{"compound": "Sc(cyclo[CCHCHCHCH])Cp2 adsorbed on Al/Sc-terminated Al3Sc(111)", "method": "rev-vdW-DF2", "remark": "the surface itself rearranges", "d(Sc–H) in the adsorbate [Å]": 2.27}